Computed values

rev-vdW-DF2 run on Li₂SrZn in R3m, No. 160 finished: density = 2.68 g/cm³, energy above competing phases = 30 meV/atom, states at Fermi level = 0.71 per eV per atom
r²SCAN+U+rVV10 run on CaMnGe₂O₆ in C2/c, No. 15 finished: shear modulus = 49 GPa, Young's modulus = 128 GPa
HSE06 run on SrSiF6 in R-3m finished: calculated least direct gap = 10.20 eV
r2SCAN run on TaMn2 in P63/mmc, (10-11) surface finished: surface energy = 2.66 J/m2
vdW-DF-cx run on Sb4(PO4)3(SO4) in Cm finished: energy of formation = -1.70 eV/atom
the study of a defect (r²SCAN, against HSE06's band edges) run on Sc2Se3 in Fddd, interstitial N finished: defect's formation energy in mid-gap, under the growth that favours it = 2.64 eV, interstitial's formation energy in mid-gap, from its element = 1.61 eV
r²SCAN+rVV10 run on Ca₃PdGe₃ in Cmcm, No. 63 finished: volume = 22.2 Å³/atom
r2SCAN run on Mg₇TcBe₈Si₁₆P₃₂ in P1, No. 1 finished: volume = 18.6 Å³/atom
r²SCAN+rVV10 run on La3YO in Pm-3m finished: density = 6.29 g/cm³, energy above competing phases = 56 meV/atom, cohesive energy = 5.23 eV/atom, states at Fermi level = 0.72 per eV per atom
r²SCAN+rVV10 run on (001)-oriented Gd₂Os surface in Pnma, No. 62 finished: surface energy = 1.13 J/m2
r²SCAN+rVV10 run on Sr2CuF6 in Cmce finished: bulk modulus = 76 GPa
HSE06 run on Ca4Al6O12Te in I-43m finished: calculated least direct gap = 4.19 eV
r2SCAN run on ScFe₆Ge₆ in P6/mmm, No. 191, neutral iron vacancy (V_Fe) finished: change of the net moment by a vacancy = 3.08 μB
r2SCAN run on Zn2Ge2As3P in C2 finished: volume = 21.8 Å³/atom
derived from HSE06, and from the study of doping limits (r²SCAN, against HSE06's band edges) run on Ba2CdTe3 in Pnma finished: span between the two doping limits = 2.12 eV
r2SCAN run on ST12 Ge finished: bulk modulus = 63 GPa; vs lab value: bulk modulus 76 GPa (Ge-III, st12, pressure derivative fixed at 5, compression)
r2SCAN run on (100)-oriented Mn₂FeSn surface in Imm2, No. 44 finished: work function = 4.10 eV
HSE06 run on Y₃ONS₂ in C2/m, No. 12 finished: net moment = 0.00 μB/atom
r²SCAN+U run on βII-Li₂FeSiO₄ finished: calculated least direct gap = 3.08 eV
r2SCAN run on BaV₂O₆ in C222, No. 21 finished: volume = 15.8 Å³/atom
r2SCAN run on Cs₄Au₇Sn₂ in R3̄m, No. 166 finished: density = 8.69 g/cm³, energy above competing phases = -45 meV/atom, cohesive energy = 2.98 eV/atom, states at Fermi level = 0.24 per eV per atom
r2SCAN run on α-Ta₃Ge, boron interstitial defect (Bᵢ) finished: binding energy of one added B atom = -0.08 eV, volume that one added B atom takes up = 6.3 Å³, change of the cell's net moment with one B atom added = 0.00 μB
derived from HSE06, and from the study of doping limits (r²SCAN, against HSE06's band edges) run on BeCdSn₂P₄ in I4̄, No. 82 finished: span between the two doping limits = 1.25 eV
r2SCAN run on Pd₂AgGa in P4/mmm, No. 123 finished: shear modulus = 46 GPa, Young's modulus = 125 GPa
r2SCAN run on Ti3AlN in Pm-3m finished: elongation of the equilibrium shape = 1, flatness of the equilibrium shape = 1, share of the equilibrium shape on its main form of face = 69 %, mean surface energy of the equilibrium shape = 1.951 J/m², formation energy of a 5 nm particle = -0.809 eV per atom, sphericity of the equilibrium shape = 0.91
r²SCAN+rVV10 run on pyrite-type PdSb₂, hydrogen interstitial defect (Hᵢ) finished: binding energy of one added H atom = -0.81 eV, volume that one added H atom takes up = 8.8 Å³, change of the cell's net moment with one H atom added = 0.00 μB
r2SCAN run on Cu₁₅VMo₈O₃₂ in P1, No. 1 (remark: the magnetic order is undecided) finished: net moment = 0.04 μB/atom
r²SCAN+U run on NaSn₂VO₆ in P2₁/c, No. 14 finished: density = 5.21 g/cm³, energy above competing phases = 141 meV/atom
r2SCAN run on Ga₄Sb₃N in P4̄3m, No. 215 finished: bulk modulus = 66 GPa
r²SCAN+rVV10 run on BiGaS₃ in Ama2, No. 40 finished: net moment = 0.00 μB/atom
r2SCAN run on (001)-oriented Ti₈GeSi₇ surface in P1̄, No. 2 finished: work function = 3.96 eV
r²SCAN+U run on BaDy2MnO5 in Pnma finished: energy of formation = -3.32 eV/atom